HSE06 gives a germanium-on-aluminum substitution (next to 4 Rh and 4 Ru) in Al3 Co1 Rh1 Ru1 (space group P4mm) (1 out of 12) a density of states within about 0.4 eV of the Fermi energy of 0.167 states/eV per atom.
HSE03 predicts that a neutral missing tungsten atom (site 2 of 3) in Nb1 S3 Se5 W3 (space group Cm) (calculated in a cell of 24 atoms) (remark: doubtful: the cell, or its vacuum, may be too small for this result) has a density of states within about 0.4 eV of the Fermi energy of 0.077 states/eV per atom.
PET-OMat-S (machine-learned potential) predicts that the (100) surface of Zr3Al2 (space group P42/mnm) (3.8 Å film) has a surface energy of 1.79 J/m^2.
r2SCAN predicts that the (11-20) surface of SrCrF6 (space group R-3m) (10.7 Å film) has an average nearest-neighbor distance ⟨d_NN⟩ of 1.922 angstrom, an extent of the slab's atomic coordinates along the surface normal of 9.751 angstrom and a minimum interatomic distance of 1.783 angstrom.
EAM (force field) gives W2CoPt5 (space group Amm2) a V/N of 15.4 Å3/atom.
LDA predicts that Hg2 Te5 Zn3 (space group Cm) has a calculated widest gap in the density of states around E_F of 0.260 eV and a calculated energy gap between occupied and unoccupied states of 0.260 eV.
WC predicts that the (001) Cu4 In1 Pd7 surface (space group P-1) (19.8-Å-thick slab) (remark: doubtful: it includes the strain energy of another functional's geometry) has a surface energy of 1.79 J/m^2.
HSE06 predicts that Ge3 Mo1 Pd2 (space group Pmc2_1) (remark: doubtful: it includes the strain energy of another functional's geometry) has a formation enthalpy of -0.44 eV/atom.
r2SCAN gives the (100) Al2 W1 Zn1 surface (space group I-4m2) (9.2-Å-thick slab) a calculated electronic band gap of 0.00 eV.
PBEsol gives a neutral missing titanium atom (site 2 of 3) in O9 Pb2 Sr1 Ti3 (space group Pm) (30-atom host supercell, chemical potentials taken from the elemental phases) an E_f of 11.67 eV.
PET-OMat-S (machine-learned potential) gives Ge1 S1 Sc6 Te4 (space group C2/m) a V/N of 23.7 Å3/atom.
HSE06 gives a zirconium-on-niobium substitution (next to 12 Al) in Al10 Nb3 Ti3 (space group Cmmm) (1 out of 6) a ΔE_sub of -0.45 eV.